First-principles data

1. bare C54-TiSi2(001), reaction HfI4 → HfI3* + I*, 1.57 nm² cell: r2SCAN+rVV10 (remark: other bonds change too; the saddle may be that of another motion; the slab has a lower form) d$_{TS}$(Hf–I) of the bond cleaved in the reaction 5.27 Å, TS imaginary frequency (lower bound) 28 cm-1, zero-point correction to the activation energy measured from the separated reactants 0.02 eV